Simulation summary

tetragonal hafnium zirconium oxide (HfZr3O8) in I-42m by MS0 -> ΔHf -3.69 eV/atom